RPBE on rescaled r2SCAN geometries run on Cu in Fm-3m, interstitial-substitutional B-Cl pair (Cl on the Cu site), 108-atom host supercell (remark: not checked against measurements; the lone B has another site of nearly the same energy; only an order of magnitude, with no vibrational entropy) finished: log₁₀ K_pair at 100 °C (dilute-limit equilibrium ratio of pair concentration to the product of isolated-solute concentrations, all per host atom) = 2.7, log₁₀ K_pair at 400 °C (dilute-limit equilibrium ratio of pair concentration to the product of isolated-solute concentrations, all per host atom) = 2.0